Crystal  Space group  Theory  Remark  Enthalpy of mixing ΔH_mix with respect to pure Im3̄m lithium and Im3̄m silver [meV/atom]
cubic LiAg₃  Fm3̄m  WC  doubtful: it includes the strain energy of another functional's geometry  -141.8
Li3Ag  Fm-3m  PBE  doubtful: the cell and its end members may not have kept one structure  -150.0